Computed values

Crystal	Symmetry	Method	Result
Zr3Co8Ni	R3m	r2SCAN	mean Bader charge (Zr) 1.49 e; mean Bader charge (Co) -0.52 e; mean Bader charge (Ni) -0.35 e
ZrTa3Co2	Fmm2, orthorhombic	r2SCAN	mean Bader charge (Zr) 1.24 e; mean Bader charge (Ta) 0.48 e; mean Bader charge (Co) -1.34 e
Sr2Mn2O5	Ima2	r2SCAN+U	mean Bader charge (Sr) 1.60 e; mean Bader charge (Mn) 1.74 e; mean Bader charge (O) -1.34 e
CuAu4	I4/mmm, tetragonal	r2SCAN	mean Bader charge (Cu) 0.39 e; mean Bader charge (Au) -0.10 e
HfVB4	Immm, orthorhombic	r2SCAN	mean Bader charge (Hf) 1.73 e; mean Bader charge (V) 1.26 e; mean Bader charge (B) -0.75 e
Mg5FeO6	C2/m	r2SCAN+U	mean Bader charge (Mg) 1.75 e; mean Bader charge (Fe) 1.39 e; mean Bader charge (O) -1.69 e
CaPt2O6	P-31m, trigonal	r2SCAN	mean Bader charge (Ca) 1.67 e; mean Bader charge (Pt) 1.83 e; mean Bader charge (O) -0.89 e
Cs4(HSeO4)2(H3AsO4)(SeO4)	P21, monoclinic	r2SCAN	mean Bader charge (Cs) 0.92 e; mean Bader charge (H) 0.65 e; mean Bader charge (As) 2.82 e; mean Bader charge (Se) 2.93 e; mean Bader charge (O) -1.16 e